First-principles data

## orthorhombic TaMoTe<sub>4</sub> in Pmn2<sub>1</sub>, no. 31, nanosheet, 2-layer stack
r²SCAN+D3(BJ) results
DOS within ~0.2 eV of E<sub>F</sub>: 0.418 states/eV per atom

## tetragonal NaLiAl<sub>2</sub>Se<sub>4</sub> in I-4, no. 82
TASK results
conduction-band effective mass: 0.55 m_0

## (110) cubic VMo surface in Pm-3m, no. 221, 8.6-Å-thick slab
vdW-DF3-opt2 results
work function φ: 4.81 eV

## tetragonal HfGeO<sub>4</sub> in I4<sub>1</sub>/amd, no. 141, neutral oxygen vacancy, 36 atoms per supercell
HSE results
calculated largest energy gap near the Fermi level: 4.241 eV
calculated highest occupied to lowest unoccupied eigenvalue gap: 4.241 eV

## Ga5AlPSb5 in P1, neutral Li interstitial, 24-atom cell
r²SCAN results
greatest distance moved by any host atom: 0.126 Å

## monoclinic MnS<sub>6</sub>F<sub>2</sub> in C2/m, no. 12
r²SCAN+D3(BJ) results
remark: not the ground state
conduction-band effective mass: 0.90 m_0

## monoclinic InCuGa<sub>2</sub>O<sub>4</sub> in C2/m, no. 12
GGA-PBEsol results
DOS within ~0.4 eV of E<sub>F</sub>: 0.117 states/eV per atom

## monoclinic K2IrCl2Br4 in C2/m, monoclinic, (001) facet, 17.5 Å thick
HSE results
remark: doubtful
EA: 5.65 eV